Calculated properties

According to PBE, ScGaAlBP4 (space group P1) (2 + 2 superlattice) has a density of 2.966 g/cm³, an avg. NN distance rNN of 2.208 Å, a unit-cell parameter a of 6.093 Å, a unit-cell edge length b of 6.914 Å, a c lattice constant of 7.346 Å and a mean Ga–neighbor distance (4 nearest neighbors) of 2.408 Å.
At the r2SCAN level, LiSc (space group #129) (2 + 2 superlattice) shows a density of 1.859 g/cm³, an avg. NN distance rNN of 3.118 Å, a unit-cell parameter a of 3.144 Å, a c lattice constant of 9.378 Å, a mean Li–neighbor distance (12 nearest neighbors) of 3.178 Å and a mean Sc–neighbor distance (12 nearest neighbors) of 3.228 Å.
According to PBE, LaCoNiGe2 (space group #129) (1 + 1 superlattice) has a density of 7.604 g/cm³, an avg. NN distance rNN of 2.553 Å, a unit-cell parameter a of 4.177 Å, a c lattice constant of 10.06 Å, a mean Ni–neighbor distance (4 nearest neighbors) of 2.384 Å and a mean Co–neighbor distance (4 nearest neighbors) of 2.372 Å.
According to PBE, MnFeNi2Ge2 (space group #187) (2 + 2 superlattice) has a density of 8.294 g/cm³, an avg. NN distance rNN of 2.426 Å, a unit-cell parameter a of 4.077 Å, a c lattice constant of 10.39 Å, a mean Fe–neighbor distance (14 nearest neighbors) of 2.665 Å and a mean Mn–neighbor distance (14 nearest neighbors) of 2.685 Å.
At the PBE level, InAlAs2 (space group #160) shows a density of 4.596 g/cm³, an avg. NN distance rNN of 2.526 Å, a unit-cell parameter a of 4.207 Å, a c lattice constant of 20.63 Å and a mean In–neighbor distance (4 nearest neighbors) of 2.633 Å.
According to r2SCAN, NaAgIn2Se4 (space group #7) (2 + 2 superlattice) has a density of 4.805 g/cm³, an avg. NN distance rNN of 2.629 Å, a unit-cell parameter a of 7.312 Å, a unit-cell edge length b of 9.001 Å, a c lattice constant of 7.338 Å and a β (conventional cell) of 104.5 °.
According to PBE, PdPtNi2Zn4 (space group #47) (1 + 1 superlattice) has a density of 10.58 g/cm³, an avg. NN distance rNN of 2.585 Å, a unit-cell parameter a of 2.824 Å, a unit-cell edge length b of 3.369 Å, a c lattice constant of 11.22 Å and a mean Pd–neighbor distance (12 nearest neighbors) of 2.709 Å.
According to r2SCAN, ZnPbHg2S2Te2 (space group #156) (1 + 1 superlattice) has a density of 6.714 g/cm³, an avg. NN distance rNN of 2.640 Å, a unit-cell parameter a of 4.296 Å, a c lattice constant of 15.37 Å, a mean nearest-neighbor distance dNN(Zn) of 2.382 Å and a mean nearest-neighbor distance dNN(Pb) of 3.037 Å.
According to PBEsol, InGaSeS (space group P21) (2 + 2 superlattice) has a density of 5.502 g/cm³, an avg. NN distance rNN of 2.484 Å, a unit-cell parameter a of 7.781 Å, a unit-cell edge length b of 4.390 Å, a c lattice constant of 10.45 Å and a β (conventional cell) of 90.01 °.
According to r2SCAN, TaMoW6 (space group #166) (1 + 1 superlattice) has a density of 17.82 g/cm³, an avg. NN distance rNN of 2.749 Å, a unit-cell parameter a of 9.002 Å, a c lattice constant of 5.498 Å, a mean Ta–neighbor distance (8 nearest neighbors) of 2.754 Å and a mean Mo–neighbor distance (8 nearest neighbors) of 2.754 Å.
According to PBEsol, MnFeCo4Ni2 (space group P3m1) (1 + 1 superlattice) has a density of 9.267 g/cm³, an avg. NN distance rNN of 2.419 Å, a unit-cell parameter a of 2.453 Å, a c lattice constant of 15.95 Å, a mean Fe–neighbor distance (12 nearest neighbors) of 2.472 Å and a mean Mn–neighbor distance (12 nearest neighbors) of 2.432 Å.
According to PBE, Al2AsP (space group #115) (3 + 3 superlattice) has a density of 2.995 g/cm³, an avg. NN distance rNN of 2.427 Å, a unit-cell parameter a of 3.975 Å, a c lattice constant of 16.83 Å, a mean P–neighbor distance (4 nearest neighbors) of 2.401 Å and a mean As–neighbor distance (4 nearest neighbors) of 2.464 Å.
According to r2SCAN, Mg3SSe2 (space group #119) has a density of 2.920 g/cm³, an avg. NN distance rNN of 2.515 Å, a unit-cell parameter a of 4.135 Å, a c lattice constant of 17.49 Å and a mean Mg–neighbor distance (4 nearest neighbors) of 2.530 Å.
According to PBE, Li2BSb (space group #225) has a density of 4.003 g/cm³, an avg. NN distance rNN of 2.702 Å, a unit-cell parameter a of 6.240 Å and a mean B–neighbor distance (8 nearest neighbors) of 2.702 Å.
According to PBE, Zr2TaTiSi4 (space group #6) (1 + 1 superlattice) has a density of 6.622 g/cm³, an avg. NN distance rNN of 2.550 Å, a unit-cell parameter a of 5.179 Å, a unit-cell edge length b of 3.754 Å, a c lattice constant of 6.754 Å and a β (conventional cell) of 90.09 °.
According to PBE, MgZnSSe (space group #6) (2 + 2 superlattice) has a density of 3.574 g/cm³, an avg. NN distance rNN of 2.432 Å, a unit-cell parameter a of 6.992 Å, a unit-cell edge length b of 4.037 Å, a c lattice constant of 13.22 Å and a β (conventional cell) of 90.03 °.